* Fr₂NaGaF₆ (francium sodium gallium fluoride) in Fm-3m, no. 225: r²SCAN lattice parameter a 8.833 Å, theoretical density 6.292 g/cm³, ⟨dNN⟩ 2.222 Å, average nearest-neighbor distance for fluorine atoms 1.922 Å
* BeHg3S4 in I-42m, +1% biaxial strain in the (001) plane, other dimensions held: PET-OMAD-S (machine-learned potential) lowest zone-centre optic mode frequency (negative when imaginary) 34.98 cm^-1
* SrLaCu₂P₂ (strontium lanthanum copper phosphide) in P-3m1, no. 164: r²SCAN ρ(300 K) 64.0 μΩ·cm
* Ge₇Si₃C₄ in R3m, no. 160: rev-vdW-DF2 mean density of states in a window of roughly ±0.4 eV centred on EF 0.140 states/eV per atom
* Al₃GaBP₅ in R3m, no. 160, -2% (0001) biaxial strain: PBEsol cell volume per atom 18.1 A^3/atom
* Ca₂PdAu intermetallic in Fm-3m, no. 225: SOGGA calculated energy band gap 0.00 eV
* Zr₄CuGa intermetallic in I422, no. 97: PET-OMAD-S (machine-learned potential) elastic stiffness coefficient c44 31.61 GPa, Poisson's ratio νH in the Hill approximation 0.363, vL (polycrystal) 4.412 km/s, transverse elastic wave velocity in the polycrystal 2.048 km/s, ΘD (elastic) 257.1 K
* Sr2Ge in Fm-3m: SevenNet-0 (machine-learned potential) G_VRH 8.37 GPa, VRH Young's modulus 22.54 GPa, elastic stiffness coefficient c11 49.08 GPa, elastic stiffness coefficient c12 12.17 GPa, elastic stiffness coefficient c44 4.61 GPa, Poisson's ratio νH in the Hill approximation 0.346
* Au2SnInSb in P3m1: r²SCAN+SOC cell volume per atom 24.3 A^3/atom
* SrCaLa₂Rh intermetallic in P4/mmm, no. 123: PBEsol compression modulus 35 GPa
* Ga₆NPSb₄ in Pmm2, no. 25: SOGGA mean density of states in a window of roughly ±0.4 eV centred on EF 0.115 states/eV per atom
* TaPtCu intermetallic in P-6m2, no. 187: r²SCAN E_form -0.41 eV/atom
* YTi₂InC (yttrium titanium indium carbide) in P4/mmm, no. 123: r²SCAN (remark: without LO-TO splitting) highest Γ-point phonon frequency 594 cm^-1
* Mg₃Sr₂AsP₇ in Cm, no. 8: AK13 average electronic part of the relative permittivity 7.861, long-wavelength index of refraction (isotropic average) 2.804
* monoclinic In₂Ge₂O₇: DD-RSH-CAM calculated smallest valence-to-conduction band gap at the same k-point 5.653 eV; vs expt.: band gap 4.43 eV
* Zr₄S₂Se₅Te in P3m1, no. 156: r²SCAN+rVV10 (remark: without LO-TO splitting) highest Γ-point phonon frequency 311 cm^-1
* AlNaSeS in C2, no. 5: LDA (remark: doubtful: it relaxed to a cell whose proportions differ from the given one's by over 8%) compression modulus 27 GPa
* MgHg3ZnTe5 in R3m, at 6 GPa: PET-OMat-S (machine-learned potential) cell volume per atom 30.8 A^3/atom
* Rb₂TeBr₄ in I4/mmm, no. 139, keeping the Rb₂SeBr₄ lattice: optB88-vdW calculated smallest valence-to-conduction band gap at the same k-point 1.663 eV
* herzenbergite (SnS): ωB97X calculated smallest valence-to-conduction band gap at the same k-point 5.871 eV; vs expt.: smallest direct gap 1.3 eV (orthorhombic, bulk)
* Nb₂PdSi₂ (niobium palladium silicide) in Immm, no. 71, -1.5% uniaxial deformation along [100]: r²SCAN lowest zone-centre optic mode frequency (negative when imaginary) 99.60 cm^-1
* HgPb₂O₂I₂ in C2/m, no. 12: rVV10 lowest zone-centre optic mode frequency (negative when imaginary) 45.84 cm^-1
* SrAl₂O₄ (strontium aluminum oxide) in C2, no. 5, +0.75% (010) biaxial strain: PBEsol strain energy 0.646 meV atom⁻¹, mean in-plane stress (negative in compression) 1.004 GPa
* MgLa₂GaN (magnesium lanthanum gallium nitride) in P4/mmm, no. 123: HISS calculated energy band gap 0.00 eV